a shorted capacitor of polar (Pca21) Hf0.5Zr0.5O2 (001) between Mo(110) electrodes, 8 cation planes thick, ordered alloy, bcc Mo strained to fit the film, abrupt single-domain model, polarization counted from cubic fluorite, with Pt in place of the metal of the electrode's first plane at its top interface, polarized toward the top interface
functional: LDA on r2SCAN+rVV10 geometries
remark: not checked against measurements; an electrode reconstructed
shift in the top-interface electron SBH from the unmodified interface's: 1.60 eV

short-circuited TiN(111)/wz-Al0.67Sc0.33N(0001)/TiN(111) heterostructure with each electrode terminated by its Ti plane, 8 cation layers, zigzag-chain ordered alloy, rock-salt TiN lattice-matched to the film, abrupt monodomain, interfacial electrode metal plane at the top interface substituted by Mo, polarization directed away from the top interface
functional: r2SCAN+rVV10
remark: not checked against measurements; the electrode is strained by up to 5.6%; an electrode reconstructed
shift in the top-interface electron SBH from the unmodified interface's: 0.14 eV

short-circuited Pt(111)/wurtzite Al0.67Sc0.33N(0001)/Pt(111) capacitor, 8 cation planes, ordered alloy with zigzag minority-cation chains, fcc Pt in-plane strained to the film, abrupt interfaces and one domain, metal atoms of the top electrode's first plane replaced by Nb, polarization pointing out of the film at the top interface
functional: r2SCAN+rVV10
remark: not checked against measurements; an electrode reconstructed
shift in the top-interface electron SBH from the unmodified interface's: -0.54 eV